Simulation summary

Within PBE, monoclinic IrPd3Si4 (Pm) (lattice parameters set to IrNi3Si4 values) is found to have a near-Fermi-level density of states (DOS, window half-width ≈ 0.2 eV) of 0.199 states/eV per atom.
Within PBE, trigonal YbReMnSb2 (P3m1) (uniaxial strain ∥ [0001]: +1.5%) (remark: 4f moments left out) is found to have a near-Fermi-level density of states (DOS, window half-width ≈ 0.2 eV) of 0.462 states/eV per atom, a spin polarisation in the vicinity of the Fermi level of 50.56 %, a highest spin moment of any atom of 2.518 μ_B, an elastic strain energy of 0.622 meV per atom and a uniaxial stress σ (positive in tension) of 0.806 GPa.
Within PBEsol, Fe2PdPt (P3m1) is found to have a near-Fermi-level density of states (DOS, window half-width ≈ 0.2 eV) of 1.024 states/eV per atom, a mean magnitude of the group velocity on the Fermi surface of 3.012 10⁵ m/s, a spin polarisation in the vicinity of the Fermi level of -64.70 % and a highest spin moment of any atom of 2.812 μ_B.
hexagonal ZrRuSi (P-62m) was studied in PBEsol, where its near-Fermi-level density of states (DOS, window half-width ≈ 0.2 eV) equals 0.454 states/eV per atom.
cubic platinum silicide (P213) was studied in rSCAN, where its near-Fermi-level density of states (DOS, window half-width ≈ 0.2 eV) equals 0.204 states/eV per atom.
Within PBEsol, orthorhombic LaTiAl2O6 (Imm2) is found to have a near-Fermi-level density of states (DOS, window half-width ≈ 0.2 eV) of 0.186 states/eV per atom, a spin polarisation in the vicinity of the Fermi level of 99.94 % and a highest spin moment of any atom of 0.863 μ_B.
PdNi3 (Pmmm) was studied in revTPSS, where its near-Fermi-level density of states (DOS, window half-width ≈ 0.2 eV) equals 1.455 states/eV per atom, its mean magnitude of the group velocity on the Fermi surface equals 2.422 10⁵ m/s, its spin polarisation in the vicinity of the Fermi level equals -78.16 % and its highest spin moment of any atom equals 0.741 μ_B.
Co2GaAl (P4/mmm) (-0.8% biaxial strain in the (100) plane) was studied in PBEsol, where its near-Fermi-level density of states (DOS, window half-width ≈ 0.2 eV) equals 0.500 states/eV per atom, its mean magnitude of the group velocity on the Fermi surface equals 2.622 10⁵ m/s, its elastic strain energy equals 0.972 meV per atom and its average of the two in-plane principal stresses (tension taken as positive) equals -1.728 GPa.
Within PBE, hexagonal CrNbS4 (P-6m2) (+2.4% biaxial strain in (0001), no Poisson relaxation) (remark: doubtful) is found to have a near-Fermi-level density of states (DOS, window half-width ≈ 0.2 eV) of 0.602 states/eV per atom.
Within PBE, TiPtNi2Si4 (Pm) (+1.6% biaxial strain in the (001) plane) is found to have a near-Fermi-level density of states (DOS, window half-width ≈ 0.2 eV) of 0.359 states/eV per atom, an elastic strain energy of 3.852 meV per atom and an average of the two in-plane principal stresses (tension taken as positive) of 2.639 GPa.
Within PBEsol, hexagonal Ag2CuAl (P-6m2) (4 GPa) is found to have a near-Fermi-level density of states (DOS, window half-width ≈ 0.2 eV) of 0.203 states/eV per atom.
Within r²SCAN, cubic Sn7C (P-43m) (-1.5% isotropic strain within the (001) plane) is found to have a near-Fermi-level density of states (DOS, window half-width ≈ 0.2 eV) of 0.256 states/eV per atom, an elastic strain energy of 2.641 meV per atom and an average of the two in-plane principal stresses (tension taken as positive) of -0.973 GPa.
trigonal Pt3SSe5 (P3m1) was studied in LDA, where its near-Fermi-level density of states (DOS, window half-width ≈ 0.2 eV) equals 0.236 states/eV per atom.
tetragonal NiIn2O4 (I4/mmm) (lattice parameters set to NiY2O4 values) was studied in r²SCAN, where its near-Fermi-level density of states (DOS, window half-width ≈ 0.2 eV) equals 0.109 states/eV per atom, its spin polarisation in the vicinity of the Fermi level equals 16.13 % and its highest spin moment of any atom equals 1.459 μ_B.
Experimentally, Ag (Fm-3m) has a plasma energy of 9.1 eV (300 K, infrared Drude fit). silver was studied in AM05, where its near-Fermi-level density of states (DOS, window half-width ≈ 0.2 eV) equals 0.269 states/eV per atom, its mean magnitude of the group velocity on the Fermi surface equals 14.18 10⁵ m/s, its direction-averaged Drude plasma frequency equals 9.056 eV and its direction-averaged ρλ equals 8.712 10⁻¹⁶ Ω m².
Within PBE, PdRu3Ge2Si2 (Pm) (on the lattice of PdNi3Ge2Si2) is found to have a near-Fermi-level density of states (DOS, window half-width ≈ 0.2 eV) of 0.640 states/eV per atom.
rhombohedral NbTiCN (R3m) was studied in revPBE, where its near-Fermi-level density of states (DOS, window half-width ≈ 0.2 eV) equals 0.359 states/eV per atom and its mean magnitude of the group velocity on the Fermi surface equals 6.018 10⁵ m/s.
Within LDA (VWN), hexagonal ordered Zr0.5Ti0.5N (P-6m2) is found to have a near-Fermi-level density of states (DOS, window half-width ≈ 0.2 eV) of 0.272 states/eV per atom and a mean magnitude of the group velocity on the Fermi surface of 4.251 10⁵ m/s.
C15 ZrZn2 (Fd-3m) (at 2 GPa) was studied in LDA, where its near-Fermi-level density of states (DOS, window half-width ≈ 0.2 eV) equals 1.218 states/eV per atom.
cubic La3PbC (Pm-3m) was studied in SCAN, where its near-Fermi-level density of states (DOS, window half-width ≈ 0.2 eV) equals 0.474 states/eV per atom, its G_Hill equals 43.51 GPa, its Hill Young's modulus EH equals 106.4 GPa, its C11 equals 134.2 GPa, its C12 equals 28.93 GPa and its C44 equals 38.29 GPa.
NdTiO2S (P4/mmm) was studied in PBE, where its near-Fermi-level density of states (DOS, window half-width ≈ 0.2 eV) equals 0.924 states/eV per atom, its spin polarisation in the vicinity of the Fermi level equals 72.99 % and its highest spin moment of any atom equals 3.234 μ_B.
Within PBE, FeB4 (Pnnm) (at 5 GPa) is found to have a near-Fermi-level density of states (DOS, window half-width ≈ 0.2 eV) of 0.334 states/eV per atom.
orthorhombic ordered W0.5Mo0.5 (Imma) was studied in PBEsol, where its near-Fermi-level density of states (DOS, window half-width ≈ 0.2 eV) equals 0.537 states/eV per atom and its mean magnitude of the group velocity on the Fermi surface equals 7.158 10⁵ m/s.
MnPtNi6 (Fm-3m) was studied in WC, where its near-Fermi-level density of states (DOS, window half-width ≈ 0.2 eV) equals 1.216 states/eV per atom and its highest spin moment of any atom equals 3.354 μ_B.